{"compound": "V/N co-substituted polar orthorhombic HfO₂, V at 3.12% of the cation sublattice and N at 1.56% of the anion sublattice", "system": "zero stress, one Hf₃₁VO₆₃N SQS supercell, best unconstrained minimum-energy path found for switching 32 f.u.", "method": "HSE06 on r2SCAN+rVV10 geometries", "theoretical band gap (at the transition state) [eV]": 3.84}
{"compound": "layered hexagonal phase of AlN with a lutetium cation fraction of 16.7%, constrained to stay flat", "system": "εxx = εyy = +1% referred to the wurtzite phase's (0001) plane, one SQS realization, Al₄₀Lu₈N₄₈", "method": "HSE06 on r2SCAN+rVV10 geometries", "remark": "this method missed its lab check", "theoretical band gap (counting any defect levels) [eV]": 3.34}
{"compound": "vacancy-compensated Pbcn-HfO₂ containing 6.25 at.% Y and 3.12 at.% Ce on a cation basis with 1.56% of its O sites empty", "system": "stress-free, Hf₂₉Y₂CeO₆₃ SQS supercell, one configuration", "method": "HSE06 on r2SCAN+rVV10 geometries", "remark": "not checked against measurements", "theoretical band gap (counting any defect levels) [eV]": 4.04}
{"compound": "wurtzite GaN with 33.3% Y on the cation sublattice", "system": "(0001) epitaxial film, biaxial strain of -2%, alloy modelled by one Ga₃₂Y₁₆N₄₈ SQS, spatially uniform P reversal passing through hexagonal BN-like layers", "method": "HSE06 on r2SCAN+rVV10 geometries", "theoretical band gap (at the transition state) [eV]": 2.56}